Calculated properties

| formula | symmetry | system | theory | remark | result |
|---|---|---|---|---|---|
| polar Pca2_1 Hf0.5Zr0.5O2(001) slab between the (110) faces of two molybdenum electrodes shorted together | - | 8 cation planes thick, ordered alloy, bcc Mo strained to fit the film, abrupt single-domain model, polarization counted from cubic fluorite, with Y in place of all the outermost cations and 1/2 O removed for each outermost cation at its top interface, at the top electrode | PBEsol with a finer k-mesh on r2SCAN+rVV10 geometries | the same calculation in r2SCAN+rVV10 missed its lab check; includes any change in the interface's bonding | ΔΦ_B for electrons (P away from electrode − P toward electrode) 1.97 eV |
| LaIr2Ge2 | P4/nmm | r2SCAN structure | r2SCAN meta-GGA | - | ρλ along the a axis at constant λ 12.1 ×10⁻¹⁶ Ω m²; (ρ₀λ)_c, constant mean free path 45.9 ×10⁻¹⁶ Ω m²; ρ×λ figure of merit (constant mean free path, from the isotropic average of the conductivity tensor) 16.1 ×10⁻¹⁶ Ω m² |
| a-InGaZnO (In:Ga:Zn = 2:1:2) | - | Ga atom (neighbours O at 1.84, 1.85 and 1.89 Å; nearest metal Zn at 3.09 Å; 1.8 Å from the defect) with the most spin in its sphere at an O vacancy (charge +1; the missing O was bonded to 2 In, 1 Ga and 1 Zn; nearest metals Ga at 1.8 Å, Zn at 1.9 Å, In at 2.7 Å, In at 2.7 Å and Zn at 3.3 Å) | HSE06 on r2SCAN geometries | not checked against measurements; a learned potential made the glass; this method's Ga and In couplings were 30 to 70% too small in two measured radicals; the isotropic part lacks core polarization; this form is never the stable one in HSE06 | isotropic average Tr(A)/3 of the ⁶⁹Ga hyperfine tensor 964 MHz; gallium-69 principal hyperfine value of least magnitude 914 MHz; principal ⁶⁹Ga HFCC (middle in magnitude) 915 MHz; ⁶⁹Ga hyperfine principal value (largest in magnitude) 1063 MHz |
| low quartz (SiO2) | - | point defect Au_i, charge +2, spin 1/2, about C2 symmetry, nucleus: O with 2 Si at 1.62 to 1.66 Å, 2.58 Å from the atom with the most spin, mean of 2 alike | r2SCAN on HSE06 geometries | - | ¹⁷O C_Q -4.83 MHz; atomic spin population (Voronoi partitioning) 0.038 electrons |